Computed values

HfSnSiGeO7 (space group P1, triclinic) was studied in r2SCAN+D3(BJ)-ATM (remark: doubtful: the cell and its end members may not have kept one structure), where its mixing enthalpy with respect to C2 SnHfGe2O7 and C2 SnHfSi2O7 equals 2.343 meV per atom.